Compound & Space group & System & Method & Remark & Result \\
\hline
GaAlPAs & P3m1 & +3% biaxial strain in the (0001) plane, other dimensions held & BEEF-vdW & - & m$_h$* (harmonic average over directions) 0.148 m₀; ΔE vs. the undeformed cell 20.74 meV atom⁻¹; mean in-plane stress (negative in compression) 4.739 GPa \\
Ba3SrSn2O6 & P-3m1 & - & r2SCAN & - & m$_h$* (harmonic average over directions) 0.869 m₀ \\
Ba$_2$Y$_2$O$_4$IBr & No. 99 & - & PBEsol & doubtful: two programs disagree under PBEsol & m$_h$* (harmonic average over directions) 2.163 m₀ \\
AuCoS$_2$ & No. 166 & - & mBEEF & - & m$_h$* (harmonic average over directions) 0.645 m₀ \\